Fe adatom on free-standing monolayer phosphorene | rev-vdW-DF2 (remark: the same atoms are lower as another defect; not checked against measurements) | binding energy of the free neutral atom to the sheet (positive if bound): 3.21 eV
Ge dangling bond backed by two Si and one Ge near the interface of SiO2 on relaxed Si0.5Ge0.5(001), 0.9 Å into the Si0.5Ge0.5 from interface 1, total charge +1, reaction: Ge-H + H on an anion → bare Ge + H2 | r²SCAN + harmonic transition-state theory (remark: one path at one site in one model; the reactants have a lower arrangement; only H's modes are counted; no tunnelling; the same calculation in HSE06 missed its lab check) | forward-rate isotope ratio, H over D, at T = 125 °C: 4.2 | forward-rate isotope ratio, H over D, at T = 400 °C: 2.5
Ti in place of one Sc atom 0.2 Å below the Al/Sc-terminated Al3Sc(111) surface | rev-vdW-DF2 (remark: this method missed its lab check on pure metals) | Ti-for-Sc substitution energy vs. solid titanium and scandium: 0.17 eV | impurity segregation energy, E(this site) − E(same site type 4.9 Å deep): -0.16 eV
gallium mononitride, Re substituting for Ga | hybrid DFT (HSE06) | zero-phonon line (ZPL) for hole capture at q = +1: 2.03 eV | E_rel (h⁺ capture at q = +1): 0.54 eV | mean energy of the phonons coupled to hole capture by a centre of charge +1: 75 meV | lower bound on the Huang–Rhys factor S for hole capture in charge state +1: 7.1 | classical barrier for nonradiative hole capture in charge state +1: 1.04 eV | luminescence peak if a centre of charge +1 captures a hole radiatively: 1.49 eV
isolated neutral Ca–In atom pair, lowest electronic state found | scalar-relativistic r²SCAN | energy of the HOMO with the atoms 0.6 Å apart: -3.04 eV | energy of the HOMO with the atoms 0.7 Å apart: -3.67 eV | energy of the HOMO with the atoms 0.8 Å apart: -3.21 eV | energy of the HOMO with the atoms 0.9 Å apart: -2.84 eV | energy of the HOMO with the atoms 1 Å apart: -2.74 eV | energy of the HOMO with the atoms 1.1 Å apart: -2.65 eV
Si(111):H with one H per top Si, etch step (*Si)SiF3 + F(g) → *Si• + SiF4(g) (F• breaking the last Si-Si back bond; once the site has reacted with 2 HF), 1.15 nm² cell | r²SCAN+rVV10 (remark: not checked against measurements; its electronic state is in doubt) | ΔE_rxn (separated reactants → adsorbed products, before desorption): -4.79 eV | desorption energy of the volatile product: 0.20 eV
In at the Σ11 (113)[1-10] symmetric tilt grain boundary in fcc Cu, one solute atom per 0.85 nm² | DFT (r2SCAN) (remark: this method missed its lab check) | min E_seg vs. substitutional solute in bulk Cu (E_seg < 0: segregation favored): -0.38 eV
surface obtained from bare amorphous InGaZnO4 by removing 3.4 O per nm² and filling the vacated sites with S, 1.16 nm² cell | r²SCAN+rVV10 (remark: from a provisional projection; one patch of a glass that a learned potential made) | ⟨ICOHP⟩ of intact Zn–O back bonds, before modification, surface Zn sites taking up 1 added S: -1.80 eV | bond-averaged ICOHP for intact back bonds from surface Zn with 1 added S to neighboring O, after modification: -1.78 eV
α-Al2O3 (R-3c), C on O's site next to N on O's site, charge -1, C1 symmetry | RPBE at r²SCAN's lattice | bond length r(C–N) in the defect centre: 1.823 Å | mean separation of the defect's nitrogen atom from 2 neighbouring aluminum atoms: 1.849 Å
polar Pca2₁ phase of HfO2 with 6.25 cat.% Lu and compensating vacancies on 1.56% of O sites, stress-free, one quasi-random Hf30Lu2O63 cell, uniform polarization reversal with the polar and spacer layers swapping roles | HSE06 on r²SCAN+rVV10 geometries (remark: another path to the same state is lower) | calculated bandgap energy (at the transition state): 5.19 eV
amorphous mixed oxide of indium, gallium and zinc in the atomic proportions 10:1:1, In atom (bonded to 4 O; 3.94 Å from the defect) at an O vacancy (charge +2; the missing O was bonded to 3 In and 1 Zn; nearest metals Zn at 2.1 Å, In at 2.2 Å, In at 2.3 Å, In at 2.3 Å and Ga at 3.4 Å) | LAK on r²SCAN geometries (remark: such values missed their lab check, which had only other elements; a learned potential made the glass) | indium-115 quadrupolar coupling C_Q: -302 MHz
cleavage of fluorine from surface-bound Al(CH3)2F, with Al(CH3)2 and F both staying adsorbed, on RuAl(100) terminated by aluminum | optB88-vdW//rev-vdW-DF2 (remark: this method puts whole depositions too far uphill) | reaction energy with each species adsorbed separately: 0.79 eV
an O vacancy near the interface of amorphous Al2O3 on amorphous InGa3Zn2O8, 1.2 Å into the amorphous Al2O3 from interface 1, total charge 0, reaction: the O vacancy + H2 → 2 H on its cations | DFT (r2SCAN) (remark: one path at one site in one model; the products have a lower arrangement; only H's modes are counted; not checked against measurements) | forward-barrier shift from zero-point motion with hydrogen: -0.020 eV | ZPE correction to E_a,fwd with D in place of H: -0.014 eV | ZPE(transition state) − ZPE(final state) for hydrogen: -0.034 eV | ΔE_ZPE,rev (D): -0.024 eV | ΔZPE of reaction for H: 0.014 eV | ZPE(final state) − ZPE(initial state), D isotope: 0.010 eV
gaseous SiF2ClI⁺, doublet, cation of: chlorodifluoroiodosilane | ωB97X-D3(BJ) | Si–F distance (center to ligand): 1.553 Å | distance between Si and Cl: 1.967 Å | distance between Si and I: 2.534 Å | chlorine–silicon–fluorine angle: 116 ° | chlorine–silicon–iodine angle: 101 ° | θ(F–Si–F): 112 °
gaseous MoCl4, name: molybdenum tetrachloride | ωB97M-V//ωB97X-D3(BJ) | Mo 4d contribution to the orbital from which the electron is removed in vertical ionisation: 59 % | Cl 3p contribution to the orbital from which the electron is removed in vertical ionisation: 38 % | root-mean-square radius of the orbital emptied on vertical ionisation: 1.7 Å
reaction Rh(acac)(CO)2* → Rh(CH3C(O)CHC(CH2)O)(CO)2* + H* on Rh(111) precovered with 5.7 NH per nm², 1.57 nm² cell, acac: acetylacetonate | harmonic transition-state theory on RPBE//rev-vdW-DF2 (remark: the barrier may be too high, as the path starts above the reactants' lowest state; may be too fast, as any rise to the separated fragments isn't counted) | lg(k_fwd/s⁻¹) at 200 °C: -4.3 | lg(k_fwd/s⁻¹) at 300 °C: -1.6 | lg(k_fwd/s⁻¹) at 400 °C: 0.4 | log10 of the probability of reaction per impinging gas molecule at 300 °C, provided the layer does not block it: -19.3
amorphous mixed oxide of indium, gallium and zinc in the atomic proportions 2:1:3, Zn atom (bonded to 4 O at 1.97 to 2.05 Å), defect-free, quenched sample 2 | HSE06 on r²SCAN geometries (remark: such values missed their lab check; a learned potential made the glass; the sign means little, as η is near 1) | QCC C_Q for Zn-67: -11.4 MHz
silanol-terminated SiO2(101) in the α-cristobalite structure, α_OH = 4.9 OH/nm² (single silanols only), reaction O-SiCl3* + NH3 → O-SiCl2(NH2)* + HCl (co-reactant's ligand exchange; following O-H* + SiCl4 → O-SiCl3* + HCl; the grafted Si is bonded to one O of the surface), 1.63 nm² cell | RPBE//r²SCAN+rVV10 (remark: r2SCAN+rVV10 missed its lab check on barriers) | E_a from the adsorbed state: 0.67 eV | E_TS − E(separated reactants): 0.31 eV | reverse barrier (from the adsorbed state): 0.42 eV | overall reaction barrier, maximum energy rise from any state to a subsequent state, including product desorption: 0.67 eV
In-doped 3C-SiC (F-43m) with 3.7% of the Si sites substituted (1.8×10²¹ cm⁻³), periodic array of neutral dopants, at the undoped r2SCAN lattice, no spin-orbit coupling | TASK on r²SCAN geometries (remark: not checked against measurements; its carriers are neither clearly free nor bound; the valence band edge is ill-defined) | calculated majority-spin in-gap impurity band centroid above the valence band edge: 0.08 eV | calculated offset from the valence band maximum to the bottom of the majority-spin in-gap dopant band: -0.11 eV | calculated upper edge of the majority-spin impurity band in the gap, measured from the valence band maximum: 0.26 eV | in-gap impurity band filling (majority spin): 96 % | in-gap IB weight on In (majority spin, ↑): 12 % | contribution of the atoms neighboring In to the majority-spin in-gap impurity band: 32 %
Pca2₁ Hf0.5Zr0.5O2 with Gd on 12.5% and Nb on 12.5% of the cation sites, stress-free, one quasi-random Hf12Zr12Gd4Nb4O64 cell | r²SCAN+rVV10 | average Z*_Born(Gd): 4.06 e | average Z*_Born(Hf): 5.29 e | average Z*_Born(Zr): 5.39 e | average Z*_Born(Nb): 6.24 e | average Z*_Born(O): -2.65 e
Mo on Si's site in a stack of amorphous SiO2 between Mo(110) electrodes with 1.8 more O per nm², 9.1 Å from the electrode's outer plane at interface 1, in the amorphous SiO2, at a site bonded to 4 O, 8.9×10¹³ per cm² | LAK (remark: one site in one model; includes a wider rearrangement of the stack; not checked against measurements) | formation energy at the electrode's Fermi level (against bcc Mo and Si): 4.59 eV
rutile polymorph of TiO2, (111) film strained 50% of the way to the lattice of RuO2, space group C2/m, the ideal rutile cell's axes a ≤ b, single domain at 0 K and fixed strain | r²SCAN+rVV10 with PBEsol's Born charges and ε∞ (remark: this method missed its lab check; its symmetry isn't settled; undoped rutile TiO2 comes out much too soft) | relative permittivity normal to the film between −1 and +1 MV/cm: 282 | out-of-plane polarization change ΔP_⊥ under an applied field of 1 MV/cm: 24.91 μC/cm² | out-of-plane energy storage density at 1 MV/cm: 10.78 J/cm³
gas-phase reaction e + AsH2(CF3) → AsH(CF3) + H⁺ + 2e | ωB97M-V//ωB97X-D3(BJ) (remark: not checked against measurements) | 0 K thermochemical threshold energy: 16.56 eV
clean Ru(0001) compared with amorphous TiO2 with an OH density of 4.1 nm⁻², initial uptake of tricarbonyl(trimethylenemethane)ruthenium after the inhibitor butanal (100 Pa; a layer with a one-molecule gap in each cell wherever it stays), precursor at 10 Pa | transition-state theory on rev-vdW-DF2//r²SCAN+rVV10 (no better than guessing on published processes) (remark: this method missed its lab check on sticking probabilities; first steps on ideal surfaces, not a film's selectivity; one patch of a glass that a learned potential made; the limits are for a further step that takes 1 s or no time; this approach missed its lab check on selectivity; uptake on Ru(0001) is rough; uptake on TiO2 is rough) | lower limit of log10 r_uptake(Ru(0001)) − log10 r_uptake(TiO2) at 350 °C: 4.2 | upper estimate of log10 of the uptake rate on Ru(0001) relative to TiO2 at 350 °C: 6.7
NH3* + F* → NH2* + HF* step on the (110) surface of W | harmonic transition-state theory on optB88-vdW//rev-vdW-DF2 (remark: the same calculation in rev-vdW-DF2 missed its lab check on barriers) | log10 k_b (s⁻¹ per site, unit coverages) at 300 °C: 9.3
SiBr2Cl2 adsorbed on Si-terminated Mo5Si3(110) | rev-vdW-DF2 | ΔE_ZPE upon adsorption: 0.02 eV | total net Bader charge summed over the adsorbate atoms: -0.05 e | change in work function due to adsorption of one adsorbate per 1.01 nm²: -0.11 eV | top harmonic vibrational frequency of the adsorbed species: 578 cm^-1
MoF6 adsorbed on diamond(100)-(2×1), with one H on each dimer atom, coverage 0.99 per nm², intact | r²SCAN+rVV10 (remark: the gap nearly closes, so it's sensitive to the cell and method) | shortest nonbonded Mo···H distance between adsorbate Mo and surface H: 3.15 Å | largest-magnitude change in Mo-F bond length on adsorption (signed): 0.031 Å
baddeleyite-type hafnium dioxide, Mn substituting for Hf, net spin 4 μB at charge -1 and 5 μB at charge -2 | hybrid DFT (HSE06) (remark: other motions may carry the capture; the host also self-traps holes; such barriers missed their lab check, and real ones can be far lower) | hole capture barrier from Marcus theory (initial charge state -2): 0.31 eV
ZrF3-NHZr(OH)3 + HF2⁻ reaction in water (Zr–N cleavage, cluster model of an oxidized Zr nitride surface), 3 further explicit waters, etchant at 1 mol/L, a path on which the metal first binds the new group | r²SCAN-D4/SMD//B3LYP-D4 (remark: this method missed its lab check; another path, with a much lower barrier, may be taken instead; the metal has fewer neighbors than in many solids, so may react far more easily than its film; the metal may hold too few waters; ωB97M-V's barriers on metals are below measured ones; forms with a further bridge, which can be much lower, were left out) | largest free energy barrier at 25 °C measured from the reactants or any preceding minimum: 76.6 kJ mol⁻¹ | log10 of the reaction rate per bond in 1/s from the Eyring equation at 25 °C with 1 M etchant: -0.6
CH3CH2C(O)CCHC* + O* → CH3CHC(O)CCHC* + OH* step on the (110) surface of Mo | harmonic transition-state theory on RPBE//rev-vdW-DF2 | log10 of the site-normalized forward rate constant in s⁻¹ at unit coverages, 200 °C: -0.8 | log10 of the site-normalized forward rate constant in s⁻¹ at unit coverages, 300 °C: 1.5 | log10 of the site-normalized forward rate constant in s⁻¹ at unit coverages, 400 °C: 3.2 | log10 k_b (s⁻¹ per site, unit coverages) at 300 °C: 11.3
the gas-phase reaction TiCp(NMe2)3 + SiH4 → TiCpH(NMe2)2 + SiH3(NMe2) | transition-state theory on ωB97M-V//PBE0-D3(BJ) (remark: not checked against measurements; a lower saddle may have been missed) | decadic logarithm of the rate per molecule (s⁻¹) at T = 200 °C with 100 Pa of the co-reactant: -8.5 | decadic logarithm of the rate per molecule (s⁻¹) at T = 300 °C with 100 Pa of the co-reactant: -6.8 | decadic logarithm of the rate per molecule (s⁻¹) at T = 400 °C with 100 Pa of the co-reactant: -5.6
amorphous In-Zn oxide (In:Zn = 2:1), O atom (bonded to 2 In and 1 Zn; 3.61 Å from the defect) at an O vacancy holding two H (charge 0; as two H on metals; the missing O was bonded to 4 In; nearest metals In at 2.1 Å, In at 2.2 Å, In at 2.7 Å, In at 3.0 Å and In at 3.5 Å) | HSE06 on r²SCAN geometries (remark: such values missed their lab check; a learned potential made the glass; the structure isn't a minimum in HSE06) | ¹⁷O C_Q: 5.40 MHz